Fe2Pt2NiAuCu2 (space group P-4m2, No. 115) (1/1 SL) was studied in WC, where its mean density of states in a window of roughly ±0.4 eV centred on EF equals 0.618 states/eV per atom, its spin polarization ratio near the Fermi energy equals -55.89 % and its largest atomic spin magnetic moment equals 3.113 μ_B.

Within DFT (PBEsol), PtPdNiGa (space group Pmmm, No. 47) is found to have a volume of 13.4 Å³ per atom.